DFT results

PdAl, (001)-cut slab, ~7 Å thick, outermost Al replaced by Hf | RPBE | WF: 3.08 eV
CoPt2NiSi2 [R3m, No. 160] | DFT (LDA) (remark: doubtful: it includes the strain energy of another functional's geometry) | formation energy per atom: -0.51 eV per atom
beta-Si3N4 [P63/m], (0001) surface, 5.9 Å film | DFT-PBE | CBM depth below vacuum: 3.88 eV [experimental value: Si3N4 (amorphous): electron affinity 2.1 eV]
ordered Ba0.5Sr0.5Cl2 [P4/mmm, No. 123] | DFT-r2SCAN | theoretical largest energy gap near the Fermi level: 5.604 eV | theoretical E_LUMO − E_HOMO: 5.604 eV
ZrSn3Se8 [P-3m1, No. 164], 2D form, 1-layer | PET-MAD-S 1.6+D3(BJ) (machine-learned potential) | cleaving energy: 0.31 J m⁻²
LiCuO [I4/mmm] | PBEsol+U | theoretical energy band gap: 1.56 eV
BaAg2SnSe4(010) [I222, No. 23], 3.7 Å thin film | DFT-PBEsol | ionisation energy: 5.69 eV
MoSTe [P-3m1, No. 164], Bi_Te, on 1 of 8 sublattice sites | PBE+D3(BJ) | theoretical E_LUMO − E_HOMO: 0.000 eV